| Compound | Space group | Method | Enthalpy of formation [eV/atom] |
|---|---|---|---|
| Ca3Pt2Au | Cmmm | PBEsol | -0.8 |